DFT results

According to PET-MAD (a learned potential), a Σ3(112) Mo grain boundary co-doped with O at interstitial position 3 and S on the large-volume Mo site (2-fold cell) has a segregation energy per defect of -1.24 eV, a γGB of -1.04 J/m2 and a grain boundary expansion of 0.827 Å.

According to DFT-HSE06, B hopping along O-Si⁴⁺-O at a thick rough Si(001)/SiO2 interface, model C (around 34: Si-O-Si 150° and 149°) with charge +1 has a formation energy E_f with respect to the atom in crystalline silicon and a host of the same charge of 2.35 eV, a final-state energy relative to the initial state of the hop of -1.63 eV and a hopping barrier of 1.77 eV.

At the r²SCAN (our DFT code, on a learned potential's structure) level, a 2-fold supercell of the Σ3(112) molybdenum grain boundary with carbon in interstice 3 and sulfur replacing the host atom at the tight site shows an area-specific resistance (ASR) of 1.102 fΩ m².

At the DFT-r2SCAN level, a Σ19(331) boundary in cobalt with fluorine occupying interstitial position 1 shows a segregation energy per defect of -2.34 eV, a γGB of -1.45 J/m2 and a grain boundary expansion of 0.918 Å.

According to r²SCAN (VASP, relaxed), In for Si in plane 2 (site 1, with 4 Si as neighbours) at a contact of amorphous Ti0.33Si0.67 on Si, sample 2 has an E_seg (bulk → site) of -0.516 eV, an electron Schottky barrier shift ΔφBn of 0.0894 eV and a ΔV (doped − undoped) of 9.03 Å^3.

At the the mean of r²SCAN and BEEF-vdW level, atomic oxygen on the Nb(110) surface following a 30 L O₂ exposure at 400 K (remark: a bulk oxide is more stable) shows a differential O adsorption energy at the final coverage of -3.55 eV and an average E_ads of O of -4.42 eV.

At the PET-MAD (a learned potential) level, oxygen on a monolayer of Al on Ag on Pt(111) shows an adsorption energy of atomic oxygen at 1/4 monolayer coverage of -5.36 eV, a ΔE_ads(O, 1/4 → 1/2 ML) of -5.75 eV, an adsorption energy of oxygen on increasing the coverage from 1/2 to 1 ML of -6.41 eV and a perpendicular stretch frequency ν⊥ of O adatoms at 1/4 ML of 420 cm-1.

At the r²SCAN (VASP, relaxed) level, boron replacing silicon at site 4 (surrounded by 1 Ti and 4 Si) in atomic plane 2 of sample 15 of an amorphous Ti₀.₅₀Si₀.₅₀ contact on silicon shows an E_seg (bulk → site) of -0.251 eV, an electron Schottky barrier shift ΔφBn of 0.213 eV and a ΔV (doped − undoped) of -12.2 Å^3.

At the DFT-r2SCAN level, the arsenic dopant replacing silicon at film site 8, next to 7 Ti and 1 Si atoms, in sample 1 of an amorphous Ti₀.₅₀Si₀.₅₀ contact to silicon shows a ΔV (doped − undoped) of 2.35 Å^3, an energy change remaining after removal of the dopant of 0.00092 eV and a residual volume change after dopant removal (absolute value) of 0.39 Å^3.

According to PET-MAD (a learned potential), O migration along the O-Si⁴⁺-O path in a-SiO₂ in charge state -1 (model E, site 38, Si-O-Si angles 123° and 116°) has a formation energy E_f with respect to the atom in crystalline silicon and a host of the same charge of 3.97 eV and a final-state energy relative to the initial state of the hop of 0.542 eV.

At the r²SCAN (our DFT code, on a learned potential's structure) level, the (101̄1) ruthenium grain boundary containing a substitutional carbon impurity at its compact site shows an area-specific resistance (ASR) of 0.6633 fΩ m².

According to PET-MAD (a learned potential), chemisorbed oxygen on Al(111) with +0.5% lattice strain has an adsorption energy of atomic oxygen at 1/4 monolayer coverage of -5.42 eV, a ΔE_ads(O, 1/4 → 1/2 ML) of -5.71 eV, an adsorption energy of oxygen on increasing the coverage from 1/2 to 1 ML of -6.10 eV and a perpendicular stretch frequency ν⊥ of O adatoms at 1/4 ML of 390 cm-1.

At the DFT-HSE06 level, C hopping along C(for Si³⁺)-C(for O)-C(for Si⁴⁺) at a Si(111)/SiO2 interface, model A (across 40: Si-O-Si 159°) at -1.0% strain shows a final-state energy relative to the initial state of the hop of -0.00200 eV and a hopping barrier of 3.94 eV.

At the PET-MAD (a learned potential, grain ang: 20, relaxed ang: 14) level, the Mo Σ3(111) GB with interstitial O at site 1 shows a segregation energy per defect of -2.36 eV, a γGB of -0.404 J/m2 and a grain boundary expansion of 0.376 Å.

At the PET-MAD (a learned potential, unrelaxed) level, Se substituting for Ge in the amorphous layer at the Ti₀.₅₀(Si,Ge)0.50/Si₀.₅Ge₀.₅ interface (site 1, coordinated by 3 Ti, 1 Ge and 3 Si, sample 21) shows an E_seg (bulk → site) of -1.38 eV.

According to PET-MAD (a learned potential, unrelaxed), Al substituting for Ge in the amorphous layer at the Ti₀.₃₃(Si,Ge)0.67/Si₀.₅Ge₀.₅ interface (site 6, coordinated by 3 Ti, 1 Ge and 2 Si, sample 3) has an E_seg (bulk → site) of -0.13 eV.

At the PET-MAD (a learned potential, unrelaxed) level, S substituting for Si in the film (site 1, 2 Ge and 2 Si neighbors) of the amorphous Ti₀.₅₀(Si,Ge)0.50/Si₀.₅Ge₀.₅ contact (sample 11) shows an E_seg (bulk → site) of -1.81 eV.

According to PET-MAD (a learned potential), the Pb jump along O-Sn-O, with Sn replacing Si⁴⁺, at the model D Si(110)/SiO₂ interface (around site 28, ∠Si-O-Si = 158° and 135°) has an E_f (relative to the atom in c-Si) of -3.01 eV and a hopping barrier of 2.85 eV.

At the DFT-r2SCAN level, the second variant of the Σ27(115) boundary in copper shows a grain boundary expansion of 0.330 Å and an area-specific resistance (ASR) of 0.1029 fΩ m².

According to PET-MAD (a learned potential), Si diffusion along the O–Si⁴⁺–O path at the SiO₂/Si(110) interface (model D, hop around site 25, ∠Si–O–Si = 141° and 127°) has a final-state energy relative to the initial state of the hop of 0.631 eV and a hopping barrier of 1.96 eV.

According to HSE06 (CP2K, on a learned potential's structure), Li hopping along O-Si⁴⁺-O at a Si(110)/SiO2 interface, model H (around 5: Si-O-Si 114° and 134°) has a final-state energy relative to the initial state of the hop of -0.0297 eV and a hopping barrier of 0.176 eV.

At the DFT-r2SCAN level, the W Σ3(111) GB with interstitial F at site 1 shows a segregation energy per defect of -2.73 eV, a γGB of 0.107 J/m2, a grain boundary expansion of 0.606 Å and an area-specific resistance (ASR) of 1.677 fΩ m².

At the BEEF-vdW (Quantum ESPRESSO) level, an O adlayer on a monolayer Ir film on the Ag(111) substrate shows an adsorption energy of atomic oxygen at 1/4 monolayer coverage of -3.13 eV, a ΔE_ads(O, 1/4 → 1/2 ML) of -1.90 eV, an adsorption energy of oxygen on increasing the coverage from 1/2 to 1 ML of -1.37 eV, an adsorbate-induced work function change at 1/4 ML of -0.33 eV and a perpendicular stretch frequency ν⊥ of O adatoms at 1/4 ML of 270 cm-1.

According to r²SCAN (our DFT code, on a learned potential's structure), a Σ5(310) grain boundary in W with C at interstitial site 1 and H at interstitial site 2 (2-fold supercell) has an area-specific resistance (ASR) of 1.612 fΩ m².